Calculations on cubic MgCaK2F6 (Fm-3m, no. 225) with PBEsol (remark: doubtful: the cell and its end members may not have kept one structure) yield an energy of mixing from KMgF3 and KCaF3 in the Pm-3m structure of -4.822 meV/atom.